Simulation summary

* α-aluminum(III) oxide, N–vacancy complex (N_O–V_O), total magnetic moment 0 μB for q = +1 and 1 μB for q = 0: DD-r²SCAN (remark: such values missed their lab check) E_rel (q = +1, from the q = 0 geometry) 1.59 eV, HR factor, q = +1, starting at the q = 0 geometry 26, effective phonon energy ħΩ in charge state +1, along the +1/0 configuration coordinate 54 meV, E_rel (q = 0, from the q = +1 geometry) 1.58 eV, HR factor, q = 0, starting at the q = +1 geometry 26, effective phonon energy ħΩ in charge state 0, along the +1/0 configuration coordinate 53 meV
* polar orthorhombic (Pca21) Hf0.5Zr0.5O2 with Al on 6.25% of the cation sites and Cl on 3.12% of the anion sites, stress-free, one quasi-random Hf15Zr15Al2O62Cl2 cell, uniform polarization reversal with oxygen crossing the cation planes, through Pbcm: GGA-PBEsol (remark: not checked against measurements) ferroelectric switching barrier 134.5 meV per formula unit, energy of the switched state referenced to the as-built state, dopants staying on the same sites 0.6 meV per formula unit, spontaneous polarisation along c, taken as half the switched charge 73.2 μC/cm2
* aluminium nitride, Mg–H complex (Mg_Al–H_i), charge 0, Cs symmetry, local vibrational mode: the 2nd highest of 3, a bend or wag of H across its bond to N: HSE06 at r²SCAN's lattice harmonic wavenumber 1028 cm-1
* zinc-blende AlP (F-43m), interstitial F, charge -1, no free-carrier scattering, 1e20 defects/cm³: HSE06 (partly with r²SCAN force constants) + T-matrix and Boltzmann transport (remark: the same calculation in r2SCAN missed its lab check on dopants that give free carriers; the defect's scattering is probably a little low; rough, as an atom is too loosely held to be harmonic) thermal conductivity (lattice part, 200 K) 58.6 W/(m·K), thermal conductivity (lattice part, 400 K) 34.9 W/(m·K), thermal conductivity (lattice part, 600 K) 25.6 W/(m·K)
* aluminium (Fm-3m), random substitution of aluminum by titanium, concentration of 2.9 per 100 host sites: LDA on PBEsol geometries DOS at EF 0.43 states/(eV atom)
* SiH2Cl2* dissociating to SiH2Cl* + Cl* on Co/Si-terminated CoSi(100) at 1.3 iPr-amd/nm², 1.56 nm² cell, iPr-amd: N,N'-diisopropylacetamidinate: optB88-vdW//rev-vdW-DF2 (remark: not checked against measurements; it may split as it lands) surface reaction energy ΔE, each adsorbate in its own cell -0.26 eV
* gaseous Sb(NHMe)3⁺, doublet, cation of: tris(methylamido)antimony: ωB97X-D3(BJ) zero-point energy 4.379 eV
* O vacancy near the interface in HfO2/SiO2/Si(001), 2.3 Å into the amorphous SiO2 from interface 3, the second interface of SiO2 with HfO2, at a site bonded to 2 Si, Fermi level at the VBM of Si, against O2 molecules: r²SCAN (remark: one site in one model; not converged with the cell's size; not checked against measurements) defect formation energy in charge state +1 7.11 eV
* Hf substituted for one Ti atom 4.2 Å below the TiN(100) surface: rev-vdW-DF2 (remark: this method missed its lab check on pure metals) substitutional energy of Hf at the Ti site (μ_Hf and μ_Ti from the pure solids) 0.26 eV
* SnO2 (P42/mnm) with I on 3.12% of the O sites (1.7×10²¹ cm⁻³), periodic array of neutral dopants, at the undoped r2SCAN lattice, site symmetry m, no spin-orbit coupling: HSE06 on r²SCAN geometries (remark: not checked against measurements; the host is distorted throughout the cell; another form is close in energy, and other methods may prefer it) computed in-gap impurity band centroid above the valence band edge 0.62 eV, computed low-energy edge of the impurity band in the forbidden gap, measured from the VB top 0.51 eV, computed high-energy edge of the impurity band in the forbidden gap, measured from the top of the valence band 0.77 eV, fractional occupation of the impurity band in the band gap 100 %, dopant (I) contribution to the in-gap defect band 33 %, fraction of the in-gap impurity band localized on the nearest neighbors of I 5 %
* bare rutile TiO2(110), ordered monolayer of the sulfonic acid C18H38O3S (R-SO3H → RSO3* + H*, R = octadecyl, H* on a surface anion), 2-molecule cell, 5.23 molecules/nm²: rev-vdW-DF2 (remark: this kind of calculation missed its lab check; sensitive to the slab's thickness; not every molecule is bonded to the surface; protons moved, so the layer isn't quite the equation's product) ML thickness (top atom of uncoated substrate to top atom of film, leaving out H) 23.4 Å
* 2×1-reconstructed Si(100) slab with both atoms of every dimer singly F-terminated, C atom (in C2H5O; bonded to 3 H and C) of reacted Si(OEt)4 (split into C6H15FO3Si (with F from the slab, with no bond to the surface) and C2H5O (on Si)), coverage 0.85 × 10¹⁴ cm⁻²: r²SCAN ΔSCF on r²SCAN+rVV10 geometries (remark: its lab check passed, but had no case like this; other products may be lower) C 1s core ionization energy (relative to the vacuum level of the surface with no adsorbate, calibrated using one experimental peak) 290.08 eV